According to TASK, O interstitial near the SiO2/Si3N4 interface (within amorphous SiO2, 1.9 Å off interface 1, attached to 2 Si in charge state q = +2, to 2 Si in charge state q = -2) (remark: one site in one model; includes a wider rearrangement of the stack; the defect moves or rebonds away from this site; not converged with the cell's size; the same calculation in HSE06 missed its lab check) has an ε(+1/0) − E_VBM, a-Si3N4 of 0.52 eV.